Q: What does r2SCAN give for LaInN₂ (P4/mmm, #123) (at 6 GPa)?
A: The relative volume variation is -4.014 %.